## bare β-Si3N4(0001), W atom (bonded to 6 C) of intact adsorbed W(CO)6, coverage 0.67 per nm²
PBEsol ΔSCF on r2SCAN+rVV10 geometries results
remark: its lab check passed, but had no case like this; the surface is metastable, as it has a lower form; its calibration, in a metal, may not carry over; less sure for a transition metal in a compound
W 4f7/2 BE (vs. E_vac of the adsorbate-free surface, one-point calibration to experiment): 35.07 eV

## HCl on SiCl-covered, Si-terminated NbSi2(10-12) (SiCl coverage 3.9 nm⁻²), 1.53 nm² cell
rev-vdW-DF2 results
remark: this method missed its lab check on clean surfaces
surface binding energy of the adsorbate, E_b (negative if bound): -0.29 eV
change in adsorption energy relative to the clean surface (positive = weaker binding): -0.05 eV

## non-crystalline In–Ga–Zn oxide with [In]:[Ga]:[Zn] = 1:2:1, Ga atom (bonded to 4 O; 2.93 Å from the defect) (the higher in coupling of 2 such) at an O vacancy holding one H (charge -1; as H on metal; the missing O was bonded to 2 Ga and 1 Zn; nearest metals Ga at 1.4 Å, Ga at 2.1 Å, Zn at 2.6 Å, Ga at 2.9 Å and Ga at 3.1 Å)
r2SCAN results
remark: such values missed their lab check; a learned potential made the glass; it may ionize in a larger cell; metals trap two of the electrons, and in HSE06 such forms are almost never as stable as charge +1; the sign means little, as η is near 1
NQCC C_Q for Ga-71: 11.4 MHz
η_Q: 0.99

## uncovered (111) face of copper, N atom (bonded to H, C and Si) of intact adsorbed SiH2(NHtBu)2, coverage 0.67 per nm²
r2SCAN+rVV10 results
N-H bond distance: 1.01 Å
N-C bond distance: 1.48 Å
N-Si bond distance: 1.71 Å
Δz above the uppermost heavy atom of the adsorbate-free surface: 3.2 Å

## hexagonal Zr (P63/mmc), silicon on the zirconium site at the prism-plane a-type edge dislocation, Burgers vector 1/3⟨11-20⟩, line along [0001], glide plane (1-100), one defect per 10.2 Å of line
PBEsol results
distance between Si and its closest neighboring atom in the bulk: 3.04 Å
Löwdin charge of Si in the bulk: -0.38 e

## rutile SnO2 (P42/mnm), Ca_{Sn} defect, charge 0, spin 1, about C2v symmetry, nucleus: Sn with 6 O at 2.04 to 2.07 Å, 4.73 Å from the atom with the most spin, mean of 4 alike
HSE06 results
spin-up minus spin-down electron count in the atom's Voronoi cell: 0.000 electrons
d-orbital spin population in the atom's PAW sphere: 0.001 electrons

## hydrogen interstitial (H_i) in a-In-Ga-Zn-O with In:Ga:Zn = 2:3:1, mean over sites
HSE06 + transition-state theory with r2SCAN prefactors results
remark: a learned potential made the glass; not checked against measurements; in r2SCAN it would probably ionise first at some sites
common logarithm of the jump frequency in s⁻¹ for the lowest-barrier H migration step among metal cations, charge state -1, at 100 °C: 1.1

## cubic HfC (Fm-3m), Re_{Hf} defect
PBEsol on r2SCAN geometries results
remark: not checked against measurements
solution energy of Re relative to bulk Re and bulk Hf: 3.02 eV